Simulation summary

Compound & Case & Method & Remark & Core-level C 1s binding energy (from the Fermi level, calibrated to one measured line) [eV] \\
\hline
bare Ir(111) & C atom (bonded to O and Co; one of 2 alike) of intact adsorbed dicobalt hexacarbonyl tert-butylacetylene, coverage 0.63 per nm² & PBEsol ΔSCF on r2SCAN+rVV10 geometries & its lab check passed, but had no case like this; partly dissociated, with a bond stretched by over 18%; at best metastable, as a reacted form is lower & 285.80 \\